| Crystal | System | Method | Remark | Quadrupole coupling C_Q of ¹⁷O [MHz] |
|---|---|---|---|---|
| InGaZnO$_{4}$ (amorphous, low density, 4.75 g/cm³) | O atom (bonded to 1 In, 1 Ga and 1 Zn at 1.86 to 2.05 Å), pristine structure from quench run 2 | LAK on r2SCAN geometries | such values missed their lab check; a learned potential made the glass | 4.28 |